{"compound": "Na₃AsS₃", "space_group": "P2₁3", "method": "r2SCAN", "Na root mean square displacement (1D RMSD) at 0 K [Å]": 0.077, "As root mean square displacement (1D RMSD) at 0 K [Å]": 0.048, "S root mean square displacement (1D RMSD) at 0 K [Å]": 0.061}
{"compound": "Mn₄OF₆", "space_group": "P4₂/nmc", "method": "r2SCAN+U", "Mn root mean square displacement (1D RMSD) at 0 K [Å]": 0.045, "O root mean square displacement (1D RMSD) at 0 K [Å]": 0.055, "F root mean square displacement (1D RMSD) at 0 K [Å]": 0.065}
{"compound": "Sn₂CdBeAs₄", "space_group": "I-4", "method": "r2SCAN+rVV10", "Be root mean square displacement (1D RMSD) at 0 K [Å]": 0.071, "Cd root mean square displacement (1D RMSD) at 0 K [Å]": 0.044, "Sn root mean square displacement (1D RMSD) at 0 K [Å]": 0.039, "As root mean square displacement (1D RMSD) at 0 K [Å]": 0.042}
{"compound": "VCaLiO₄", "space_group": "Cmcm", "method": "r2SCAN", "Li root mean square displacement (1D RMSD) at 0 K [Å]": 0.092, "Ca root mean square displacement (1D RMSD) at 0 K [Å]": 0.048, "V root mean square displacement (1D RMSD) at 0 K [Å]": 0.039, "O root mean square displacement (1D RMSD) at 0 K [Å]": 0.061}
{"compound": "BaCl2", "space_group": "P-62m", "method": "r2SCAN+rVV10", "Ba root mean square displacement (1D RMSD) at 0 K [Å]": 0.042, "Cl root mean square displacement (1D RMSD) at 0 K [Å]": 0.062}
{"compound": "Co₂YSi₂", "space_group": "I4/mmm", "method": "r2SCAN", "Y root mean square displacement (1D RMSD) at 0 K [Å]": 0.036, "Co root mean square displacement (1D RMSD) at 0 K [Å]": 0.037, "Si root mean square displacement (1D RMSD) at 0 K [Å]": 0.044}
{"compound": "V₂Ba₃O₃S₄", "space_group": "P6₃", "method": "r2SCAN", "Ba root mean square displacement (1D RMSD) at 0 K [Å]": 0.041, "V root mean square displacement (1D RMSD) at 0 K [Å]": 0.043, "O root mean square displacement (1D RMSD) at 0 K [Å]": 0.065, "S root mean square displacement (1D RMSD) at 0 K [Å]": 0.056}
{"compound": "VNa₃OS₃", "space_group": "Cmc2₁", "method": "r2SCAN", "Na root mean square displacement (1D RMSD) at 0 K [Å]": 0.076, "V root mean square displacement (1D RMSD) at 0 K [Å]": 0.045, "O root mean square displacement (1D RMSD) at 0 K [Å]": 0.064, "S root mean square displacement (1D RMSD) at 0 K [Å]": 0.062}
{"compound": "MnGdCsSe₃", "space_group": "Cmcm", "method": "r2SCAN+rVV10", "Cs root mean square displacement (1D RMSD) at 0 K [Å]": 0.050, "Gd root mean square displacement (1D RMSD) at 0 K [Å]": 0.037, "Mn root mean square displacement (1D RMSD) at 0 K [Å]": 0.049, "Se root mean square displacement (1D RMSD) at 0 K [Å]": 0.045}
{"compound": "HoN", "space_group": "Fm-3m", "method": "r2SCAN", "Ho root mean square displacement (1D RMSD) at 0 K [Å]": 0.029, "N root mean square displacement (1D RMSD) at 0 K [Å]": 0.055}
{"compound": "OsCa₂H₆", "space_group": "Fm-3m", "method": "r2SCAN", "Ca root mean square displacement (1D RMSD) at 0 K [Å]": 0.049, "Os root mean square displacement (1D RMSD) at 0 K [Å]": 0.030, "H root mean square displacement (1D RMSD) at 0 K [Å]": 0.139}
{"compound": "Cr₃NiS₆", "space_group": "R-3", "method": "r2SCAN", "Ni root mean square displacement (1D RMSD) at 0 K [Å]": 0.049, "Cr root mean square displacement (1D RMSD) at 0 K [Å]": 0.044, "S root mean square displacement (1D RMSD) at 0 K [Å]": 0.049}
{"compound": "Rb2TeSe2", "space_group": "Cmc21", "method": "r2SCAN+rVV10", "Rb root mean square displacement (1D RMSD) at 0 K [Å]": 0.055, "Te root mean square displacement (1D RMSD) at 0 K [Å]": 0.044, "Se root mean square displacement (1D RMSD) at 0 K [Å]": 0.052}
{"compound": "LaPtO3", "space_group": "Pbcm", "method": "r2SCAN", "La root mean square displacement (1D RMSD) at 0 K [Å]": 0.034, "Pt root mean square displacement (1D RMSD) at 0 K [Å]": 0.029, "O root mean square displacement (1D RMSD) at 0 K [Å]": 0.058}
{"compound": "Ga₂NiSm", "space_group": "Cmmm", "method": "r2SCAN", "Sm root mean square displacement (1D RMSD) at 0 K [Å]": 0.036, "Ni root mean square displacement (1D RMSD) at 0 K [Å]": 0.043, "Ga root mean square displacement (1D RMSD) at 0 K [Å]": 0.043}
{"compound": "BiLiF₆", "space_group": "R-3", "method": "r2SCAN", "Li root mean square displacement (1D RMSD) at 0 K [Å]": 0.091, "Bi root mean square displacement (1D RMSD) at 0 K [Å]": 0.034, "F root mean square displacement (1D RMSD) at 0 K [Å]": 0.069}